Computed values

crystal  space group  method  smallest magnesium–magnesium separation d$_{min}$ [Å]  nearest-neighbour La–Mg distance [Å]  nearest-neighbour Ba–Mg distance [Å]
BaLaMg4  F-43m  r²SCAN  3.16  3.75  3.76